DFT results

We ran r²SCAN+rVV10 on eulytite (Bi4Si3O12) and found that its bulk modulus is 73 GPa. When Pd3CuH2 in Cmmm, No. 65 is calculated with DFT (r2SCAN), the enthalpy of formation is -0.06 eV atom⁻¹. We ran r²SCAN+DMFT at 600 K with a fixed double counting, paramagnetic on Co4GaGe3 in R3 (double counting: fixed, kelvin: 600) and found that its calculated paramagnetic-phase band gap from dynamical mean-field theory is 0.0 eV. We ran DFT (r2SCAN) on NaCuO in I4/mmm, No. 139 and found that its enthalpy of formation is -1.10 eV atom⁻¹. We ran DFT (r2SCAN) on ErFeIr in Imma, No. 74 (remark: 4f moments left out) and found that its maximum magnetic moment on an individual atom is 2.87 Bohr magnetons, its net magnetization is 0.62 T, its absolute value of the spin polarization at E_F is 33 % and its FM stabilisation energy against the most favourable competing order is 9 meV per magnetic atom. When Ba2OI2 in Ibam, No. 72 is calculated with DFT (r2SCAN), the net magnetization is 0.00 μB/atom. We ran DFT (r2SCAN) on Ba4ZnSi3 in Pmm2, No. 25 and found that its mass density is 4.36 g/cm³, its energy above the convex hull of competing phases is 48 meV/atom and its density of states at the Fermi energy is 0.29 per eV per atom. We ran DFT (r2SCAN) on O-phase Ti2NbAl and found that its shear modulus of elasticity is 62 GPa and its Young modulus is 162 GPa. We ran DFT (r2SCAN) on the (201) surface of PbGaO(BO3) in Pnma (remark: may be polar) and found that its surface energy per unit area is 0.79 J/m². When Ba3Sb2O (010) in Pbam, No. 55 is calculated with DFT (r2SCAN), the surface energy per unit area is 0.47 J/m². When SrPbTi2O6 in Amm2, No. 38 is calculated with r²SCAN+U, the volume per atom is 12.4 Å^3/atom. When the (010) surface of Th3B2N3 in Cmmm is calculated with r²SCAN+rVV10, the surface energy per unit area is 1.39 J/m². We ran DFT (r2SCAN) on Pt4Si (001) in P4/nmm, No. 129 and found that its surface energy per unit area is 1.84 J/m². We ran DFT (r2SCAN) on MnCoAl2 in P4/mmm, No. 123 and found that its volume per atom is 12.4 Å^3/atom. When Fe4CoAl2 in R-3m, No. 166 is calculated with DFT (r2SCAN), the enthalpy of formation is -0.21 eV atom⁻¹. When antifluorite Mg2Ge in Fm-3m is calculated with DFT (r2SCAN), the calculated direct band gap is 1.67 eV. In the lab, it shows a smallest direct gap of 1.6 eV (fluorite, Γ15 to Γ1 transition, from optical spectra). We ran hybrid DFT (HSE06) on Si2C2H3Cl5 in P-1, No. 2 and found that its calculated direct band gap is 6.47 eV. We ran DFT (r2SCAN) on FeCo10B3 in Cmc21 and found that its net magnetization is 1.26 μB/atom. We ran r²SCAN+U on AgFe2Mo3O12 in P-1, No. 2 and found that its net magnetization is 0.00 μB/atom. We ran DFT (PBEsol) on YFe2Si2 (001) in I4/mmm, No. 139 (ISPIN = 1) and found that its surface energy per unit area is 1.93 J/m². When MoP4 in C2/c is calculated with DFT (r2SCAN), the volume per atom is 16.3 Å^3/atom. We ran hybrid DFT (HSE06) on BaBe2P2 in I4/mmm, No. 139 and found that its calculated direct band gap is 0.93 eV. When Ti3Sn2O10 in Cmm2, No. 35 is calculated with hybrid DFT (HSE06), the calculated E_gap is 3.40 eV. We ran r²SCAN+rVV10 on Ruddlesden–Popper Sr3Ti2O7 in I4/mmm and found that its calculated E_gap is 2.36 eV. When it is measured, the band gap is 3.2 eV (layered perovskite).